Calculated properties

r2SCAN on r2SCAN+rVV10 geometries run on bare CoSi2(111), ending in a Si-Co-Si trilayer, Cl atom (bonded to Si and Co of the surface; one of 2 alike) of reacted Cl2 (split into 2 × Cl (on Co and Si)), coverage 0.91 per nm² (remark: other products may be lower) finished: Bader charge of Cl (ground state) = -0.66 e, Bader charge of Cl (with the core hole, counting its charge) = -0.09 e, adsorbate's gain of Bader electrons with the core hole (which overstates the charge transfer) = 0.45, range of the initial-state Cl 2p3/2 shifts over the like atoms (highest less lowest) = 0.05 eV